At the SevenNet-l3i5 (machine-learned potential) level, Ge4 Pb1 Se5 (Immm, #71) shows a softest optical mode frequency at q = 0 (negative if unstable) of -91.16 cm⁻¹.

At the DFT (PBEsol) level, Bi1 I1 Zn2 (P4/mmm, #123) shows a softest optical mode frequency at q = 0 (negative if unstable) of 22.51 cm⁻¹.

At the PET-OMat-S (machine-learned potential) level, Bi1 Cs1 S1 Se1 (R3m, #160) shows a softest optical mode frequency at q = 0 (negative if unstable) of 38.84 cm⁻¹.

At the DFT (PBEsol) level, Ag2 Ba2 Se1 Te2 (C2/m, #12) shows a softest optical mode frequency at q = 0 (negative if unstable) of 36.61 cm⁻¹.

At the r2SCAN meta-GGA level, Al1 Ge1 H1 Sr1 (P3m1, #156) (under biaxial strain of +2% in the (10-10) plane) shows a softest optical mode frequency at q = 0 (negative if unstable) of 113.8 cm⁻¹.

According to rVV10, C5H12S4 (I-4) has a softest optical mode frequency at q = 0 (negative if unstable) of 57.44 cm⁻¹.

At the r²SCAN+D3(BJ) level, O6 P4 S1 (P2_1/c, #14) (pressure: 3 GPa) shows a softest optical mode frequency at q = 0 (negative if unstable) of 57.79 cm⁻¹.

At the rVV10 level, C2 F2 O4 Xe1 (C2/m, #12) (under biaxial strain of -4.5% in the (100) plane) shows a softest optical mode frequency at q = 0 (negative if unstable) of 42.25 cm⁻¹.

According to PET-OMAD-S (machine-learned potential), Be1 Se5 Zn4 (I-4, #82) has a softest optical mode frequency at q = 0 (negative if unstable) of 78.65 cm⁻¹.

According to optB88-vdW, half-Heusler YNiBi (F-43m) has a softest optical mode frequency at q = 0 (negative if unstable) of 150.1 cm⁻¹.

At the SevenNet-l3i5 (machine-learned potential) level, Na3Sc3Ga2N6 (P-6) shows a softest optical mode frequency at q = 0 (negative if unstable) of 93.97 cm⁻¹.

At the PET-OMat-S (machine-learned potential) level, Co5 Pd2 Pt1 (Cmmm, #65) shows a softest optical mode frequency at q = 0 (negative if unstable) of 86.35 cm⁻¹.